With PET-OMAD-S (machine-learned potential), we obtain for calcium disilicide (space group #213) a compression modulus of 65 GPa. With r2SCAN, we obtain for In2PSb (space group R3m) a ΔHf of -0.25 eV atom⁻¹. Calculations on NbIr3 (space group Pm-3m) with PBE yield a compression modulus of 315 GPa. Calculations on MoTiSi₄ (space group #38) (+0.8% strain applied along the [100] axis) with PBEsol yield an average DOS within approximately ±0.2 eV of the Fermi level of 0.636 states/eV per atom, an energy relative to the unstrained structure of 0.234 meV/atom and a longitudinal stress in uniaxial tension (+) or compression (−) of 0.698 GPa. Calculations on Ag₂I₃ (space group #167) (at 2 GPa) with PET-MAD-S 1.6 (machine-learned potential) yield a mean atomic volume of 30.4 A^3/atom. With HSE06@PBE, we obtain for a sheet of Mo2Se3S a calculated band gap of 2.11 eV. With MACE-MPA-0 (machine-learned potential), we obtain for TbIn2Ga (space group Fm-3m) an elastic tensor component C11 of 11.92 GPa, an elastic tensor component C12 of 52.30 GPa and an elastic tensor component C44 of -4.28 GPa. Calculations on Al₂CaSi₂ (space group #164) (+3% biaxial strain parallel to (0001), zero out-of-plane strain) with SevenNet-0 (machine-learned potential) yield an energy relative to the unstrained structure of 14.37 meV/atom and a mean in-plane stress σ∥ (positive = tensile) of 3.408 GPa. With HSE06@PBE, we obtain for AlGaAs2 (space group P3m1) (on the lattice of AlGaP2) a calculated min. direct gap of 2.074 eV. With PET-MAD-S 1.6 (machine-learned potential), we obtain for cadmium diphosphide (space group #205) a ΔHf of 0.16 eV atom⁻¹. With PBEsol, we obtain for Al₂Cu₅Rh (space group #166) a mean atomic volume of 12.4 A^3/atom. Calculations on TiSi (space group Cmmm) with PET-OMAD-S (machine-learned potential) yield a mean atomic volume of 14.1 A^3/atom. Calculations on GaScYN₃ (space group #44) with PBE yield a directionally averaged hole effective mass (harmonic mean) of 0.574 m₀. With PBE, we obtain for GeSc₂Se₂Te₂ (space group #25) (+0.75% (010) biaxial strain) a length of lattice vector a of 5.706 Å, a unit-cell edge length b of 5.726 Å, a cell length c of 11.62 Å, a density of 5.038 g/cc, an avg. NN distance rNN of 2.763 Å and a smallest first-neighbour distance of tellurium of 2.817 Å. Calculations on Al₃Hf₃C₅ (space group #194) (-2% (0001) biaxial strain) with optB88-vdW yield an average DOS within approximately ±0.4 eV of the Fermi level of 0.081 states/eV per atom. Calculations on SnGeBi2Te5 (space group R3m) (+1.5% shear strain between [1-100] and [0001]) with rev-vdW-DF2 yield an energy relative to the unstrained structure of 0.208 meV/atom and a shearing stress (τ) of 0.119 GPa.